First-principles data

We ran r2SCAN on RbBiB2O6 [Ama2] and found that its density is 4.79 g/cm³, its energy above competing phases is 69 meV/atom and its cohesive energy is 5.17 eV/atom. When HfMo8Ga [P4/m] (nonmagnetic calculation) is calculated with r2SCAN, the density is 10.56 g/cm³, the cohesive energy is 5.47 eV/atom and the states at Fermi level is 0.617 per eV per atom. We ran LDA on NaCa2N [P6_3/mmc] and found that its density is 1.97 g/cm³ and its states at Fermi level is 0.35 per eV per atom. When NiAs-type TiS is calculated with r2SCAN, the density is 4.48 g/cm³, the energy above competing phases is 65 meV/atom, the cohesive energy is 5.40 eV/atom and the states at Fermi level is 0.71 per eV per atom. In the lab, it shows a density of 4.46 g/cm³. We ran r²SCAN+D4 on CdUO4 [R-3m] and found that its density is 9.18 g/cm³ and its energy above competing phases is 6 meV/atom. When Li7TaO6 [R3] is calculated with r2SCAN, the density is 4.22 g/cm³, the energy above competing phases is 35 meV/atom and the cohesive energy is 4.95 eV/atom. When SrSbSeIF [P4/nmm] is calculated with r²SCAN+rVV10, the density is 5.07 g/cm³, the energy above competing phases is 140 meV/atom, the cohesive energy is 3.80 eV/atom and the states at Fermi level is 0.19 per eV per atom. When AuGe2SbTe4 [Cmmm] is calculated with r²SCAN+rVV10, the density is 7.61 g/cm³, the energy above competing phases is 71 meV/atom, the cohesive energy is 3.11 eV/atom and the states at Fermi level is 0.25 per eV per atom. We ran r²SCAN+rVV10 on KMn2PSe [I4mm] and found that its density is 3.81 g/cm³, its energy above competing phases is 30 meV/atom and its cohesive energy is 3.73 eV/atom. We ran r2SCAN on ScZrCd2 [Pm-3m] and found that its density is 6.92 g/cm³, its energy above competing phases is 26 meV/atom, its cohesive energy is 3.17 eV/atom and its states at Fermi level is 0.60 per eV per atom. When Tl2Ag2SiSe4 [Ibam] is calculated with r2SCAN, the density is 6.73 g/cm³, the energy above competing phases is -4 meV/atom and the cohesive energy is 3.18 eV/atom. We ran r2SCAN on LiAgHgI4 [P222] and found that its density is 5.17 g/cm³ and its cohesive energy is 2.06 eV/atom. We ran r2SCAN on NH4La(SO4)2 [P2_1/m] and found that its density is 3.26 g/cm³, its energy above competing phases is -15 meV/atom and its cohesive energy is 4.59 eV/atom. We ran r2SCAN on CaCuO2 [P4/mmm] and found that its density is 4.85 g/cm³, its energy above competing phases is 9 meV/atom and its cohesive energy is 4.91 eV/atom. When ordered PtGa0.5Al1.5 [P-4m2] is calculated with r²SCAN+rVV10, the density is 8.77 g/cm³, the energy above competing phases is 22 meV/atom, the cohesive energy is 5.27 eV/atom and the states at Fermi level is 0.37 per eV per atom. When TlSbS2 [Cm] is calculated with r²SCAN+rVV10, the density is 6.36 g/cm³ and the cohesive energy is 3.20 eV/atom. Measurements on TlSbS2 (weissbergite, P-1) find a density of 6.1 g/cm³ (X-ray).